Calculated properties

Crystal & Symmetry & Theory & Result \\
\hline
RbLiBaCaH$_6$ & #216 & r2SCAN & computed band-gap energy 3.21 eV \\
Rb$_4$Ni$_{11}$O$_{24}$ (rubidium nickel oxide) & #2 & r2SCAN+U & theoretical density 4.26 g cm⁻³; energy relative to the most stable decomposition products 64 meV/atom \\
BeWO4 & P3121 & r2SCAN & heat of formation -2.49 eV atom⁻¹ \\
In$_2$GaAs$_3$ (indium gallium arsenide) & #36 & r2SCAN+rVV10 & V/N 26.1 Å3/atom \\